When rhombohedral Ca3N8NaTa4 (#166) is calculated with BEEF-vdW (remark: doubtful: it includes the strain energy of another functional's geometry), the formation energy referenced to the R-3m phases of CaTaN2 and NaTaN2 is -5.147 meV per atom.